Calculated properties

## hafnium zirconium titanium nitride HfZrTi$_{2}$N$_{2}$ (space group Pm)
optB88-vdW results
average DOS within approximately ±0.2 eV of the Fermi level: 0.502 states/eV per atom

## intermetallic CaLi$_{2}$Zn$_{2}$ (space group I4/mmm), same cell size and shape as CaCu$_{2}$Zn$_{2}$
r2SCAN results
average DOS within approximately ±0.2 eV of the Fermi level: 0.505 states/eV per atom

## yttrium zirconium tin carbide YZrSnC (space group P$\bar{6}$m2), same cell size and shape as ScZrSnC
r²SCAN+SOC results
average DOS within approximately ±0.2 eV of the Fermi level: 0.274 states/eV per atom

## Nb$_{2}$TaSi$_{2}$C$_{5}$ (space group P3m1)
r2SCAN results
average DOS within approximately ±0.2 eV of the Fermi level: 0.297 states/eV per atom

## Cu2In (space group Cmcm), +1.5% biaxial strain in the (001) plane
WC results
average DOS within approximately ±0.2 eV of the Fermi level: 0.282 states/eV per atom

## platinum zinc germanide Pt$_{2}$Zn$_{2}$Ge (space group P$\bar{3}$m1)
r²SCAN+SOC results
average DOS within approximately ±0.2 eV of the Fermi level: 0.337 states/eV per atom

## rocksalt thorium mononitride
TASK results
average DOS within approximately ±0.2 eV of the Fermi level: 0.457 states/eV per atom
average Fermi velocity: 7.570 10⁵ m/s

## intermetallic Pd$_{5}$Cd (space group Cmmm)
r2SCAN results
average DOS within approximately ±0.2 eV of the Fermi level: 1.049 states/eV per atom

## intermetallic MgHfPd$_{2}$ (space group Fm$\bar{3}$m)
optB88-vdW results
average DOS within approximately ±0.2 eV of the Fermi level: 0.600 states/eV per atom
average Fermi velocity: 5.999 10⁵ m/s

## zirconium titanium telluride Zr$_{3}$Ti$_{3}$Te$_{4}$ (space group Amm2), +2% strain applied along the [100] axis
rVV10 results
remark: doubtful
average DOS within approximately ±0.2 eV of the Fermi level: 0.674 states/eV per atom

## intermetallic WPt$_{2}$Cu (space group Pmmm), same cell size and shape as WRh$_{2}$Cu
HSE06 results
average DOS within approximately ±0.2 eV of the Fermi level: 0.530 states/eV per atom
average Fermi velocity: 5.080 10⁵ m/s

## Ba2IrCu (space group R3m)
optB88-vdW results
average DOS within approximately ±0.2 eV of the Fermi level: 0.483 states/eV per atom

## intermetallic La$_{3}$Mg$_{2}$Ga (space group P$\bar{3}$m1)
HSE06 results
average DOS within approximately ±0.2 eV of the Fermi level: 0.820 states/eV per atom
Hill shear modulus: 26.13 GPa
Young's modulus (Voigt–Reuss–Hill average): 64.32 GPa
elastic tensor component C$_{11}$: 82.22 GPa
elastic tensor component C$_{12}$: 23.37 GPa
elastic tensor component C$_{13}$: 13.47 GPa

## intermetallic BaLa$_{2}$Zn$_{2}$ (space group Cmmm), same cell size and shape as BaCa$_{2}$Zn$_{2}$
r2SCAN results
average DOS within approximately ±0.2 eV of the Fermi level: 1.525 states/eV per atom

## CaZn3Al (space group I4mm)
LDA results
average DOS within approximately ±0.2 eV of the Fermi level: 0.428 states/eV per atom

## intermetallic NbIrCo$_{2}$ (space group P4/mmm)
N12 results
average DOS within approximately ±0.2 eV of the Fermi level: 0.843 states/eV per atom
average Fermi velocity: 3.132 10⁵ m/s
Hill shear modulus: 143.4 GPa
Young's modulus (Voigt–Reuss–Hill average): 366.6 GPa
elastic tensor component C$_{11}$: 425.9 GPa
elastic tensor component C$_{12}$: 231.8 GPa

## intermetallic MoIr$_{4}$Al$_{3}$ (space group P4/mmm)
PBEsol+SOC results
average DOS within approximately ±0.2 eV of the Fermi level: 0.706 states/eV per atom

## BaLa3Zn2 (space group P4mm)
r2SCAN results
remark: doubtful
average DOS within approximately ±0.2 eV of the Fermi level: 0.883 states/eV per atom

## yttrium silver sulfide YAgS$_{2}$ (space group Pmm2)
optB88-vdW results
average DOS within approximately ±0.2 eV of the Fermi level: 0.118 states/eV per atom

## lithium copper germanide LiCu$_{2}$Ge (space group Fm$\bar{3}$m)
r²SCAN-L results
average DOS within approximately ±0.2 eV of the Fermi level: 0.239 states/eV per atom
average Fermi velocity: 10.47 10⁵ m/s

## SrCaAuGa (space group R3m)
MS-B86bl results
average DOS within approximately ±0.2 eV of the Fermi level: 0.694 states/eV per atom
average Fermi velocity: 4.433 10⁵ m/s

## Co3Ga2B2 (space group Cmmm)
r2SCAN results
average DOS within approximately ±0.2 eV of the Fermi level: 0.612 states/eV per atom

## layered LiMoO2 (space group R-3m)
r2SCAN results
average DOS within approximately ±0.2 eV of the Fermi level: 0.238 states/eV per atom
average Fermi velocity: 6.727 10⁵ m/s

## intermetallic SrCdIn$_{2}$Sn (space group I4mm)
r²SCAN+rVV10 results
average DOS within approximately ±0.2 eV of the Fermi level: 0.277 states/eV per atom

## Cu3Pt (space group Pm-3m)
HSE06 results
average DOS within approximately ±0.2 eV of the Fermi level: 0.248 states/eV per atom
average Fermi velocity: 9.702 10⁵ m/s

## intermetallic TaRuRhGa (space group F$\bar{4}$3m)
TPSS results
average DOS within approximately ±0.2 eV of the Fermi level: 0.959 states/eV per atom
average Fermi velocity: 2.442 10⁵ m/s

## titanium tungsten tantalum carbide TiWTaC$_{3}$ (space group P3m1)
WC results
average DOS within approximately ±0.2 eV of the Fermi level: 0.364 states/eV per atom

## scandium sulfide Sc$_{2}$S (space group P$\bar{3}$m1), same cell size and shape as Sc$_{2}$Se
revTPSS results
average DOS within approximately ±0.2 eV of the Fermi level: 1.123 states/eV per atom
average Fermi velocity: 2.145 10⁵ m/s

## face-centered cubic palladium, (111) biaxial strain, ε = +1.5%
HSE06 results
average DOS within approximately ±0.2 eV of the Fermi level: 1.464 states/eV per atom
average Fermi velocity: 3.850 10⁵ m/s

## intermetallic ZrHfRu$_{2}$ (space group P4/mmm), same cell size and shape as ZrTaRu$_{2}$
optB88-vdW results
average DOS within approximately ±0.2 eV of the Fermi level: 0.381 states/eV per atom
average Fermi velocity: 4.979 10⁵ m/s

## intermetallic Nb$_{5}$Pb$_{3}$ (space group Cmmm)
r2SCAN results
average DOS within approximately ±0.2 eV of the Fermi level: 0.649 states/eV per atom

## cobalt gallium germanide Co$_{2}$GaGe (space group Fm$\bar{3}$m)
HSE06 results
average DOS within approximately ±0.2 eV of the Fermi level: 0.259 states/eV per atom
electron spin polarization in an energy window around E$_{F}$: -14.40 %
Hill shear modulus: 45.45 GPa
Young's modulus (Voigt–Reuss–Hill average): 124.7 GPa
elastic tensor component C$_{11}$: 251.7 GPa
elastic tensor component C$_{12}$: 116.3 GPa